r2SCAN+rVV10 predicts that Pb6HgS6Se in R3m has an E_f of -0.44 eV per atom.

DFT (r2SCAN) gives InCoF6 in R-3 a magnetic moment of 0.50 μB per atom.

OFR2 gives Ti2S3Te in Pmn21 (remark: doubtful: it includes the strain energy of another functional's geometry) an E_f of -1.29 eV per atom.

HSEsol gives Pt5Sn in P-1 a density of states within about 0.4 eV of the Fermi energy of 0.506 states/eV per atom.